Relaxed structures from a DFT study of these cases:
- an N vacancy with added 2 H near the interface of Si3N4 on Si(001)
- an N vacancy near the interface of Si3N4 on Si(001)

They can include metastable forms and reference structures, such as a clean host or a free molecule. Learned potentials proposed many of the starting structures, and made any amorphous part.

A periodic cell (H20N71Si163, charge +1), relaxed in r2SCAN:
254
Lattice="11.5491 0 0 0 11.5491 0 0.5542 0.4135 28.1478" pbc="T T T"
N 6.818 3.557 0.003
N 11.358 5.069 0.068
Si 6.575 8.988 0.083
N 6.55 10.678 0.125
H 0.052 6.034 0.255
N 4.004 3.984 0.447
N 4.149 0.287 0.573
Si 9.701 0.493 0.823
Si 9.896 4.569 0.969
Si 9.715 8.498 0.988
Si 2.442 3.511 1.13
Si 2.533 0.022 1.226
Si 5.608 3.827 1.2
Si 2.801 7.751 1.317
Si 5.632 11.45 1.419
Si 5.2 7.85 1.546
Si 9.953 2.392 2.23
Si 2.103 5.689 2.337
Si 9.748 6.396 2.372
Si 5.867 5.819 2.507
Si 9.616 10.226 2.499
Si 5.975 1.947 2.574
Si 2.15 9.668 2.555
Si 2.247 1.844 2.691
Si 5.699 9.698 2.926
Si 8.018 2.166 3.727
Si 0.162 6.048 3.696
Si 0.187 2.148 3.792
Si 7.855 6.043 3.771
Si 0.091 9.883 3.765
Si 3.946 5.766 3.882
Si 4.125 1.931 4.048
Si 7.806 9.845 3.956
Si 3.818 9.731 4.212
Si 0.171 4.1 5.113
Si 7.914 4.071 5.123
Si 0.152 7.913 5.132
Si 0.155 0.215 5.193
Si 7.875 0.264 5.226
Si 7.834 7.875 5.239
Si 4.031 3.919 5.301
Si 3.929 7.69 5.309
Si 3.987 0.115 5.485
Si 9.817 4.031 6.517
Si 9.796 7.828 6.542
Si 9.796 0.153 6.594
Si 2.049 4.003 6.566
Si 6.004 4.003 6.564
Si 2.002 7.812 6.606
Si 5.911 7.809 6.595
Si 1.999 0.174 6.689
Si 5.994 0.159 6.682
Si 9.803 2.116 7.915
Si 9.804 5.915 7.931
Si 9.796 9.73 7.935
Si 2.027 2.119 7.989
Si 5.964 2.111 7.984
Si 2.041 5.897 7.961
Si 5.954 5.899 7.959
Si 2.047 9.727 7.964
Si 5.955 9.721 7.97
Si 3.995 2.1 9.3
Si 7.903 2.094 9.316
Si 3.995 5.903 9.286
Si 7.881 5.895 9.305
Si 11.697 5.879 9.339
Si 3.995 9.714 9.293
Si 7.88 9.681 9.321
Si 11.699 9.69 9.343
Si 11.675 2.097 9.353
Si 3.992 11.662 10.585
Si 7.9 11.66 10.588
Si 11.701 11.659 10.623
Si 3.99 4.013 10.684
Si 7.875 4.009 10.709
Si 11.701 4.003 10.746
Si 4.002 7.788 10.695
Si 7.876 7.761 10.729
Si 11.712 7.761 10.744
Si 5.945 11.654 11.874
Si 5.913 4.005 12.039
Si 9.797 11.591 11.977
Si 2.082 11.667 11.96
Si 2.1 4.005 12.097
Si 9.783 3.997 12.099
Si 9.79 7.714 12.117
Si 2.103 7.759 12.117
Si 5.92 7.751 12.075
Si 5.882 1.994 13.239
Si 2.108 2.017 13.345
Si 9.783 1.979 13.274
Si 2.071 9.766 13.343
Si 6.003 9.772 13.265
Si 9.81 9.677 13.38
Si 5.896 5.848 13.543
Si 9.795 5.839 13.604
Si 2.119 5.856 13.598
Si 7.809 1.876 14.502
Si 4.074 9.895 14.548
Si 11.698 1.955 14.615
Si 4.04 2.017 14.701
Si 7.872 9.646 14.698
Si 11.724 9.678 14.754
Si 7.806 5.762 14.934
Si 11.752 5.829 15.009
Si 4.03 5.855 15.068
Si 7.783 3.612 16.008
Si 4.124 8.134 16.005
Si 7.863 11.612 15.963
Si 11.624 11.643 16.03
Si 4.038 11.68 16.105
Si 11.641 3.712 16.16
Si 7.818 7.783 16.183
Si 11.818 7.86 16.3
Si 4.048 3.672 16.382
Si 9.656 2.969 17.219
H 9.671 9.741 17.234
Si 9.694 0.52 17.361
Si 9.758 8.258 17.41
Si 2.316 8.591 17.415
Si 6.031 11.595 17.417
Si 2.007 11.657 17.351
Si 1.966 3.074 17.461
Si 5.954 8.435 17.494
Si 6.096 3.105 17.614
N 6.095 10.032 18.244
N 2.017 10.156 18.283
N 1.822 1.558 18.394
N 6.208 1.468 18.486
H 1.886 4.133 18.532
H 10.975 5.473 18.585
N 3.016 7.534 18.606
N 9.344 3.8 18.721
N 5.793 7.234 18.791
N 6.448 4.254 18.916
H 6.594 6.629 18.916
H 6.876 10.046 18.917
Si 4.296 6.625 19.241
H 10.182 3.977 19.26
N 3.882 4.959 19.416
Si 9.941 11.158 19.619
Si 7.97 4.036 19.66
Si 10.292 8.235 19.703
N 11.095 9.819 19.745
Si 1.22 10.149 19.843
Si 11.326 6.09 19.883
Si 0.976 1.513 19.956
H 10.231 1.82 19.98
N 10.877 1.039 20.064
N 1.432 5.905 20.055
Si 2.19 7.346 20.055
Si 6.339 1.631 20.243
Si 5.238 4.228 20.185
Si 2.298 4.445 20.205
N 0.99 3.179 20.509
N 8.626 10.638 20.499
N 7.657 2.645 20.7
N 4.998 2.652 20.728
N 1.834 8.834 20.718
N 1.653 11.582 20.792
H 6.242 8.824 20.92
H 4.104 10.522 20.853
N 8.251 5.097 21.037
N 9.178 7.881 21.03
N 3.728 7.146 21.074
N 10.811 5.33 21.348
N 5.852 0.524 21.537
N 5.578 5.237 21.542
H 6.468 5.703 21.637
Si 8.39 9.407 21.604
Si 9.359 6.263 21.745
Si 11.32 3.669 21.793
N 2.984 4.438 21.811
Si 3.157 8.664 21.781
N 6.628 9.206 21.783
N 3.963 10.269 21.843
Si 8.308 3.63 21.944
Si 4.849 1.804 22.215
N 9.861 2.902 22.214
Si 4.097 5.727 22.194
Si 2.558 11.548 22.288
N 3.145 1.591 22.435
Si 5.803 10.574 22.365
H 11.551 8.923 22.519
Si 2.454 3.149 22.833
H 11.016 11.631 22.793
N 0.772 3.15 23.106
N 11.335 8.102 23.073
N 2.533 8.276 23.222
N 8.954 9.593 23.293
N 9.222 6.52 23.465
N 8.054 3.855 23.646
N 8.247 1.017 23.82
N 5.437 2.091 23.832
Si 9.191 2.466 23.776
N 10.889 11.589 23.803
N 4.173 6.014 23.888
Si 1.165 7.573 23.897
Si 9.82 8.162 23.857
N 2.099 10.903 23.864
N 1.392 5.918 23.988
N 6.09 10.877 24.043
H 0.56 5.401 24.238
Si 9.224 11.134 24.18
N 3.039 3.586 24.362
H 4.427 7.971 24.394
Si 6.625 0.972 24.46
Si 8.375 5.361 24.488
Si 2.692 9.356 24.533
Si 2.784 5.266 24.743
Si 11.988 2.851 24.755
N 4.348 8.906 24.779
Si 0.763 11.626 24.799
N 7.008 6.313 24.882
N 10.3 2.587 24.99
Si 5.45 5.7 25.002
Si 4.431 2.855 25.068
N 1.416 8.483 25.386
Si 5.627 9.83 25.361
N 1.271 1.581 25.495
N 10.109 8.448 25.583
N 5.188 4.205 25.773
N 11.945 4.19 25.821
N 8.797 10.897 25.859
N 9.091 4.907 26.005
N 6.588 1.09 26.199
Si 10.316 3.775 26.198
N 11.873 10.775 26.159
N 3.904 1.789 26.305
N 6.992 8.879 26.285
Si 11.649 9.092 26.296
Si 6.755 7.109 26.438
Si 8.82 9.281 26.366
N 2.779 5.418 26.472
N 4.758 10.666 26.532
N 5.162 6.585 26.552
Si 2.277 1.784 26.924
Si 8.004 0.444 27.048
Si 5.036 0.722 27.009
Si 1.379 4.64 27.126
Si 4.407 5.131 27.065
H 4.139 10.094 27.093
H 10.318 3.27 27.57
Si 8.558 5.098 27.674
N 7.781 6.61 27.672
Si 11.986 11.133 27.846
N 9.038 1.379 27.912
N 2.023 3.246 27.905
H 2.987 8.34 28.029
N 11.602 9.302 28.048
N 2.024 11.946 27.975
H 7.721 3.006 28.109
H 8.374 7.336 28.064
N 8.846 9.038 28.073

A periodic cell (H20N71Si163, charge -1), relaxed in r2SCAN:
254
Lattice="11.5491 0 0 0 11.5491 0 0.5542 0.4135 28.1478" pbc="T T T"
N 6.843 3.549 0.008
N 11.378 5.049 0.09
Si 6.576 8.97 0.051
N 6.562 10.659 0.138
H 0.055 6.024 0.246
N 4.015 3.97 0.465
N 4.154 0.262 0.588
Si 9.713 0.475 0.811
Si 9.9 4.562 0.96
Si 9.721 8.483 0.972
Si 2.455 3.49 1.137
Si 5.626 3.815 1.196
Si 2.541 11.548 1.236
Si 2.81 7.735 1.319
Si 5.641 11.429 1.422
Si 5.209 7.843 1.537
Si 9.961 2.38 2.218
Si 2.107 5.673 2.336
Si 9.752 6.387 2.368
Si 5.873 5.812 2.501
Si 9.627 10.21 2.491
Si 5.984 1.933 2.57
Si 2.157 9.649 2.563
Si 2.254 1.827 2.698
Si 5.705 9.68 2.929
Si 8.027 2.157 3.721
Si 0.166 6.042 3.693
Si 0.19 2.142 3.789
Si 7.86 6.04 3.766
Si 0.095 9.872 3.766
Si 3.951 5.761 3.878
Si 4.134 1.926 4.048
Si 7.815 9.836 3.951
Si 3.826 9.723 4.216
Si 0.173 4.096 5.111
Si 7.918 4.066 5.115
Si 0.154 7.905 5.132
Si 0.156 0.21 5.19
Si 7.88 0.257 5.221
Si 7.837 7.869 5.237
Si 4.032 3.916 5.298
Si 3.931 7.683 5.311
Si 3.99 0.111 5.486
Si 9.818 4.031 6.514
Si 9.797 7.827 6.542
Si 9.798 0.152 6.593
Si 2.05 4.002 6.566
Si 6.006 4.005 6.557
Si 2.002 7.809 6.607
Si 5.913 7.808 6.592
Si 2 0.175 6.688
Si 5.998 0.158 6.678
Si 9.802 2.118 7.913
Si 9.802 5.916 7.931
Si 9.794 9.732 7.934
Si 2.026 2.119 7.992
Si 5.964 2.116 7.974
Si 2.038 5.897 7.964
Si 5.953 5.901 7.956
Si 2.044 9.727 7.963
Si 5.953 9.721 7.965
Si 4 2.106 9.297
Si 7.898 2.105 9.308
Si 3.995 5.909 9.286
Si 7.877 5.904 9.303
Si 11.693 5.885 9.342
Si 3.993 9.717 9.289
Si 7.875 9.686 9.318
Si 11.695 9.695 9.344
Si 11.671 2.102 9.355
Si 3.991 11.667 10.578
Si 7.885 11.672 10.575
Si 11.692 11.665 10.626
Si 3.991 4.02 10.684
Si 7.868 4.02 10.706
Si 3.999 7.796 10.696
Si 7.869 7.77 10.728
Si 11.705 7.769 10.748
Si 11.694 4.01 10.75
Si 5.94 11.656 11.875
Si 5.912 4.02 12.045
Si 9.772 11.603 11.966
Si 2.083 11.684 11.95
Si 2.098 4.017 12.095
Si 9.77 4.014 12.1
Si 9.779 7.728 12.12
Si 2.099 7.772 12.117
Si 5.917 7.763 12.08
Si 5.86 2.002 13.231
Si 2.096 2.03 13.344
Si 9.756 1.99 13.262
Si 2.072 9.79 13.332
Si 6.006 9.779 13.28
Si 9.781 9.698 13.374
Si 2.119 5.868 13.595
Si 5.894 5.865 13.554
Si 9.782 5.857 13.61
Si 7.78 1.869 14.494
Si 4.07 9.91 14.55
Si 11.671 1.975 14.595
Si 4.027 2.049 14.706
Si 7.867 9.627 14.736
Si 11.708 9.714 14.712
Si 7.799 5.783 14.958
Si 11.749 5.856 14.996
Si 4.027 5.889 15.073
Si 7.748 3.608 15.989
Si 4.137 8.161 16.014
Si 7.854 11.612 15.97
Si 11.604 11.672 16.015
Si 11.619 3.725 16.138
Si 4.028 11.706 16.093
Si 11.845 7.914 16.243
Si 7.838 7.779 16.27
Si 4.022 3.716 16.384
Si 9.626 2.96 17.188
H 9.693 9.693 17.326
Si 1.994 11.718 17.333
Si 9.682 0.516 17.377
Si 9.845 8.205 17.448
Si 2.31 8.642 17.392
Si 6.015 11.601 17.42
Si 1.938 3.164 17.477
Si 5.918 8.413 17.545
Si 6.063 3.128 17.623
N 6.062 10.041 18.245
N 1.995 10.224 18.25
N 1.838 1.622 18.371
N 6.19 1.479 18.479
H 1.799 4.236 18.505
N 2.906 7.518 18.561
N 9.311 3.824 18.669
H 11.128 5.391 18.706
H 10.053 4.498 18.848
N 5.647 7.242 18.813
N 6.404 4.27 18.922
H 6.424 6.609 18.958
H 6.802 10.056 18.96
Si 4.125 6.73 19.431
N 3.833 4.996 19.5
Si 1.472 7.533 19.521
Si 7.954 4.06 19.63
Si 10.447 8.145 19.735
Si 9.955 11.198 19.682
H 10.304 1.897 19.815
N 11.078 9.868 19.813
Si 1.22 10.184 19.842
Si 1.025 1.553 19.95
N 10.916 1.103 19.997
Si 11.295 5.953 20.094
Si 6.34 1.638 20.245
Si 5.205 4.237 20.212
N 1.43 5.993 20.234
Si 2.307 4.559 20.342
N 1.054 3.197 20.56
N 1.854 8.835 20.628
N 8.618 10.77 20.576
N 4.987 2.641 20.725
N 7.66 2.666 20.664
H 4.091 10.483 20.834
N 1.674 11.622 20.78
N 8.318 5.106 20.983
N 9.206 7.968 21.036
H 6.227 8.676 21.046
N 3.985 7.168 21.173
N 5.86 0.527 21.548
N 5.642 5.119 21.638
N 10.846 5.208 21.573
H 6.447 5.728 21.581
Si 8.4 9.462 21.598
Si 9.402 6.304 21.695
Si 3.122 8.539 21.668
Si 11.33 3.557 21.839
N 6.649 9.225 21.791
N 3.946 10.232 21.823
Si 8.367 3.629 21.9
N 3.017 4.458 21.919
Si 4.86 1.805 22.22
N 9.861 2.78 22.205
Si 4.172 5.761 22.23
Si 5.763 10.556 22.345
Si 2.589 11.52 22.265
H 11.558 8.836 22.419
N 3.169 1.569 22.469
H 11.024 11.616 22.811
Si 2.48 3.124 22.865
N 0.794 3.073 23.147
N 11.325 8.085 23.058
N 2.5 8.262 23.16
N 8.955 9.623 23.311
N 9.176 6.565 23.429
N 8.105 3.876 23.607
H 0.665 5.288 23.682
N 5.449 2.095 23.849
Si 9.186 2.453 23.77
Si 9.807 8.174 23.825
N 10.897 11.594 23.821
N 8.238 1.011 23.855
N 4.184 6.007 23.944
Si 1.158 7.542 23.859
N 2.106 10.89 23.851
N 1.386 5.899 24.025
N 6.06 10.873 24.04
Si 9.23 11.139 24.19
N 3.033 3.559 24.415
Si 8.389 5.383 24.449
H 4.417 7.947 24.376
Si 6.615 0.954 24.463
Si 2.681 9.322 24.462
Si 11.991 2.815 24.79
Si 2.781 5.247 24.751
N 4.331 8.882 24.767
Si 0.785 11.601 24.793
N 7.01 6.298 24.904
N 10.292 2.58 24.995
Si 5.458 5.679 25.028
Si 4.44 2.841 25.09
Si 5.604 9.814 25.34
N 1.424 8.446 25.355
N 1.27 1.546 25.534
N 10.115 8.434 25.569
N 5.201 4.184 25.81
N 11.953 4.146 25.858
N 8.816 10.892 25.88
N 9.101 4.929 25.984
N 6.585 1.06 26.212
Si 10.313 3.782 26.182
N 11.903 10.738 26.153
N 3.913 1.762 26.325
N 6.997 8.868 26.291
Si 11.664 9.055 26.268
Si 6.763 7.095 26.446
Si 8.836 9.269 26.354
N 2.783 5.408 26.49
N 5.176 6.569 26.59
N 4.772 10.629 26.556
Si 2.286 1.761 26.937
Si 5.04 0.688 27.016
Si 8.007 0.427 27.052
Si 1.389 4.619 27.135
Si 4.409 5.12 27.08
H 4.095 10.071 27.058
H 10.247 3.281 27.557
Si 8.572 5.096 27.653
N 7.786 6.602 27.691
Si 11.998 11.099 27.831
N 9.03 1.366 27.933
N 2.039 3.227 27.925
H 2.985 8.33 28.035
N 11.612 9.271 28.037
N 2.03 11.922 27.994
H 7.746 2.997 28.112
H 8.395 7.326 28.061
N 8.853 9.023 28.066

A periodic cell (H20N71Si163, net moment 1 μB), relaxed in r2SCAN:
254
Lattice="11.5491 0 0 0 11.5491 0 0.5542 0.4135 28.1478" pbc="T T T"
N 6.834 3.535 0.006
Si 6.562 8.958 0.048
N 11.376 5.041 0.063
N 6.551 10.648 0.111
H 0.071 6.01 0.232
N 4.014 3.959 0.423
N 4.155 0.26 0.554
Si 9.704 0.472 0.799
Si 9.904 4.564 0.957
Si 9.711 8.474 0.975
Si 2.458 3.49 1.116
Si 5.613 3.813 1.187
Si 2.546 11.551 1.222
Si 2.811 7.744 1.327
Si 5.64 11.433 1.399
Si 5.207 7.844 1.546
Si 9.96 2.382 2.216
Si 2.119 5.681 2.342
Si 9.762 6.388 2.372
Si 5.876 5.812 2.503
Si 9.626 10.213 2.486
Si 5.982 1.937 2.566
Si 2.167 9.663 2.57
Si 2.264 1.835 2.689
Si 5.713 9.695 2.922
Si 8.027 2.172 3.724
Si 0.18 6.061 3.702
Si 0.2 2.156 3.785
Si 7.867 6.053 3.773
Si 0.101 9.892 3.768
Si 3.963 5.78 3.892
Si 7.821 9.855 3.957
Si 4.141 1.94 4.052
Si 3.842 9.743 4.221
Si 0.188 4.112 5.115
Si 7.931 4.083 5.125
Si 0.172 7.931 5.145
Si 0.171 0.23 5.197
Si 7.894 0.277 5.232
Si 7.853 7.89 5.248
Si 4.051 3.933 5.308
Si 3.956 7.71 5.329
Si 4.009 0.13 5.497
Si 9.836 4.057 6.524
Si 9.816 0.181 6.606
Si 2.068 4.03 6.575
Si 6.025 4.032 6.574
Si 2.026 7.846 6.625
Si 5.939 7.843 6.623
Si 9.816 7.858 6.559
Si 2.019 0.202 6.699
Si 6.017 0.187 6.697
Si 9.827 2.148 7.928
Si 9.827 5.945 7.946
Si 5.989 2.145 7.998
Si 2.05 2.151 8.002
Si 2.066 5.929 7.975
Si 5.98 5.929 7.98
Si 2.077 9.767 7.991
Si 5.989 9.763 8.006
Si 9.822 9.767 7.959
Si 4.021 2.148 9.315
Si 7.929 2.143 9.332
Si 4.02 5.946 9.308
Si 7.909 5.936 9.33
Si 4.026 9.768 9.332
Si 11.699 2.144 9.37
Si 11.723 5.922 9.356
Si 7.919 9.736 9.367
Si 11.727 9.739 9.373
Si 4.028 0.182 10.624
Si 7.939 0.186 10.634
Si 11.732 0.169 10.655
Si 4.018 4.058 10.708
Si 7.91 4.051 10.738
Si 4.031 7.834 10.724
Si 11.733 4.052 10.77
Si 7.905 7.804 10.761
Si 11.742 7.807 10.767
Si 5.985 0.186 11.921
Si 2.112 0.196 11.997
Si 9.842 11.691 12.034
Si 2.131 4.061 12.127
Si 5.944 4.058 12.063
Si 9.822 4.06 12.131
Si 2.131 7.807 12.147
Si 5.949 7.797 12.112
Si 9.826 7.767 12.148
Si 5.935 2.076 13.304
Si 6.014 9.835 13.284
Si 2.15 2.098 13.411
Si 9.88 2.086 13.374
Si 2.09 9.834 13.353
Si 9.81 9.754 13.386
Si 2.162 5.905 13.636
Si 5.925 5.885 13.582
Si 9.841 5.895 13.643
Si 7.883 1.995 14.561
Si 4.084 9.94 14.572
Si 7.878 9.711 14.717
Si 11.722 9.784 14.735
Si 4.084 2.096 14.763
Si 11.796 2.103 14.767
Si 7.846 5.822 14.965
Si 4.068 5.869 15.122
Si 11.802 5.886 15.051
Si 4.155 8.158 16.002
Si 7.87 11.694 15.962
Si 7.915 3.709 16.106
Si 4.033 11.732 16.113
Si 11.641 11.729 16.072
Si 7.793 7.845 16.204
Si 11.847 7.969 16.246
Si 4.089 3.696 16.498
Si 11.822 3.944 16.535
H 9.657 9.826 17.104
Si 9.762 8.345 17.346
Si 9.683 0.664 17.357
Si 9.779 3.122 17.404
Si 2.358 8.607 17.389
Si 6.029 11.649 17.403
Si 2.024 11.656 17.404
Si 5.917 8.471 17.529
Si 6.185 3.181 17.629
Si 2.167 3.137 17.911
H 11.509 4.944 17.855
N 6.082 10.092 18.225
N 2.08 10.14 18.289
N 1.797 1.471 18.487
N 6.25 1.51 18.459
N 2.841 7.445 18.564
N 5.663 7.338 18.833
H 11.819 7.743 18.818
N 6.573 4.294 18.946
H 6.405 6.648 18.913
H 6.847 10.08 18.912
N 9.665 3.967 18.952
H 10.317 6.402 19.166
N 3.961 5.034 19.402
Si 4.146 6.732 19.387
Si 11.003 5.147 19.546
Si 1.444 7.255 19.539
Si 9.963 11.236 19.512
N 11.101 9.928 19.596
Si 8.12 4.054 19.687
N 1.18 5.611 19.71
Si 9.784 8.762 19.656
Si 1.224 10.061 19.826
Si 0.92 1.42 20.033
Si 2.306 4.332 20.007
H 10.206 1.865 20.093
N 10.783 1.031 20.168
Si 6.349 1.663 20.208
Si 5.288 4.277 20.172
N 8.742 10.17 20.213
N 0.893 3.057 20.561
N 1.682 8.63 20.628
N 7.729 2.599 20.656
N 5.028 2.669 20.694
H 4.036 10.445 20.777
N 1.589 11.474 20.826
H 6.211 8.723 20.919
N 9.234 7.803 21.024
N 8.274 5.068 21.097
N 3.89 7.117 21.118
N 10.843 5.159 21.341
N 5.847 0.485 21.473
N 5.618 5.11 21.646
Si 3.035 8.473 21.635
Si 8.351 9.245 21.646
N 2.929 4.402 21.712
H 6.399 5.751 21.66
Si 9.479 6.17 21.716
N 6.61 9.177 21.743
Si 11.299 3.549 21.837
N 3.896 10.173 21.761
Si 8.304 3.583 21.968
Si 4.082 5.684 22.138
Si 4.837 1.779 22.155
N 9.83 2.803 22.271
Si 5.72 10.523 22.302
Si 2.566 11.47 22.259
N 3.14 1.535 22.362
H 11.551 8.745 22.364
Si 2.433 3.113 22.75
H 11.027 11.592 22.8
N 0.765 3.059 23.137
N 11.322 8.047 23.059
N 2.481 8.235 23.154
N 8.946 9.554 23.27
N 9.252 6.463 23.445
N 8.033 3.798 23.676
N 8.232 0.951 23.813
N 5.425 2.03 23.789
Si 9.166 2.413 23.81
Si 9.827 8.102 23.841
N 10.894 11.533 23.809
N 4.141 5.97 23.86
Si 1.153 7.508 23.862
N 2.118 10.867 23.858
N 1.372 5.855 23.974
N 6.044 10.822 23.989
H 0.535 5.322 24.145
Si 9.229 11.095 24.179
N 3.044 3.53 24.293
H 4.406 7.919 24.338
Si 6.599 0.907 24.419
Si 8.371 5.323 24.465
Si 2.674 9.292 24.462
Si 2.776 5.203 24.697
N 4.322 8.845 24.748
Si 11.976 2.785 24.773
N 7.001 6.282 24.849
Si 0.785 11.576 24.79
Si 5.435 5.658 24.946
N 10.28 2.519 25.028
Si 4.425 2.81 25.017
Si 5.592 9.783 25.318
N 1.41 8.425 25.353
N 1.27 1.528 25.514
N 10.105 8.409 25.565
N 5.193 4.157 25.73
N 11.934 4.13 25.833
N 8.805 10.852 25.855
N 9.091 4.886 25.995
N 6.58 1.028 26.163
Si 10.303 3.738 26.2
N 11.894 10.723 26.15
N 3.905 1.758 26.284
N 6.982 8.843 26.269
Si 11.659 9.042 26.273
N 2.781 5.346 26.437
Si 6.739 7.067 26.403
Si 8.819 9.235 26.353
N 5.152 6.538 26.517
N 4.753 10.62 26.514
Si 2.285 1.747 26.921
Si 7.999 0.406 27.024
Si 5.031 0.68 26.979
Si 4.411 5.077 27.021
H 4.089 10.062 27.036
Si 1.383 4.597 27.113
H 10.285 3.272 27.588
Si 8.561 5.084 27.658
N 7.758 6.582 27.654
Si 11.993 11.093 27.83
N 9.028 1.345 27.899
N 2.029 3.21 27.912
H 8.348 7.314 28.041
H 2.99 8.34 28.042
N 11.599 9.262 28.036
N 2.031 11.911 27.981
H 7.736 2.982 28.113
N 8.838 9.001 28.062
